DFT results

Crystal	Symmetry	Case	Functional	Remark	Result
K₂ZrF₆	C2/c	Cl atom occupying a F lattice site (5-fold site), substituted fraction x = 1/24	revM06	-	calculated maximum gap around the Fermi energy 8.514 eV; calculated gap between the highest occupied and lowest unoccupied levels 8.514 eV
HfNbRh₆	P4/mmm	neutral Rh monovacancy (site 2 of 2), cell size N_atoms = 32	DFT (PBEsol)	-	DOS near E_F (about ±0.4 eV) 0.818 states/eV per atom
Fe₅Pt₃Pd₂	P4/mmm	(1 1 0) surface plane, film 7.6 angstroms in thickness	HSE06 hybrid DFT	-	calculated bandgap energy 0.00 eV
BaIn₂Te₄	P4/nbm	(1 0 1) surface plane, film 5.4 angstroms in thickness	MACE-MPA-0 (machine-learned potential)	-	surface energy γ 0.18 J m-2
MgSnIn4Se8	R3m	neutral Se vacancy (next to 3 In and 1 Sn), 28-atom cell	rev-vdW-DF2	-	DOS near E_F (about ±0.4 eV) 0.119 states/eV per atom
SrLaO	P-1	-	r2SCAN+D3(BJ)-ATM	-	DOS near E_F (about ±0.4 eV) 0.860 states/eV per atom
ScBiSb₂Se₆	Cm	sheet, 2 monolayers	rVV10	doubtful	ionization potential (IP) 4.96 eV
Cs₂KRhCl₆	Fm-3m	-	DFT (PBEsol)	-	hole effective mass (harmonic mean over directions) 3.566 m0; Voigt–Reuss–Hill shear modulus 10.17 GPa; VRH Young's modulus 26.32 GPa; elastic modulus C11 48.94 GPa; elastic modulus C12 7.54 GPa
RuIrS4	P21/c	-	DFT (PBEsol)	-	ΔE_f -0.58 eV atom⁻¹
δ′-Ti2N	I41/amd	-	DFT-LDA	-	DOS near E_F (about ±0.4 eV) 0.487 states/eV per atom
Ge₃Si₇C₂	Cm	neutral Ge monovacancy (next to 4 Si), 36-site supercell, all Δμ = 0 relative to the elemental phases	PET-OMat-S (machine-learned potential)	-	formation energy 2.00 eV
WMoS₂Te₂	P-3m1	neutral Te monovacancy (site 2 of 2), cell size N_atoms = 48	HSE06 hybrid DFT	-	calculated gap between the highest occupied and lowest unoccupied levels 0.000 eV
LiBaBi	P6₃/mmc	(11-20) surface plane, film 5.0 angstroms in thickness	r2SCAN meta-GGA	-	electron affinity 2.01 eV
LaAg₂Si₂	I4/mmm	-	HSEsol	-	DOS near E_F (about ±0.2 eV) 0.209 states/eV per atom
SrPt₄As₆	C2/c	Si atom occupying an As lattice site (site 2 of 3), substituted fraction x = 1/24	HSE06 hybrid DFT	-	calculated maximum gap around the Fermi energy 0.296 eV; calculated gap between the highest occupied and lowest unoccupied levels 0.000 eV
SrCuInS₃	Cmcm	N atom occupying a S lattice site (6-fold site), substituted fraction x = 1/18	r2SCAN meta-GGA	-	unit-cell parameter a 3.853 angstrom; unit-cell edge length b 12.73 angstrom; unit-cell parameter c 10.02 angstrom; average bond length at the dopant site (2 nearest neighbors) 2.094 angstrom; change in average atomic volume -1.745 %